* Ba2Zn(110) (I4/mmm, No. 139), 8.6-Å-thick slab: PET-OMat-S (machine-learned potential) specific surface energy 0.27 J/m2
* Ba2MgF6(10-10) (P-3m1, No. 164), 9.9-Å-thick slab: HSE06 specific surface energy 0.59 J/m2
* marrite (AgPbAsS3), (001)-oriented surface, 3.6-Å-thick slab: PBEsol specific surface energy 0.22 J/m2
* BeZnS2 (Pmc21), (010) surface, 6.3 Å film: HSEsol (remark: doubtful: it includes the strain energy of another functional's geometry) specific surface energy 0.58 J/m2
* AuIn8(100) (I4/mmm, No. 139), 19.6-Å-thick slab: HISS (remark: doubtful: it includes the strain energy of another functional's geometry) specific surface energy 0.40 J/m2
* Y4SiAs2Se(100) (I-4m2, No. 119), 11.5-Å-thick slab: HSE06 (remark: doubtful: it includes the strain energy of another functional's geometry) specific surface energy 0.71 J/m2
* Au3Cu7 (C2/m), (100) surface, 19.9 Å film: PET-OMat-S (machine-learned potential) specific surface energy 1.31 J/m2
* W3Al8(100) (C2/m, No. 12), 8.9-Å-thick slab: LDA specific surface energy 2.52 J/m2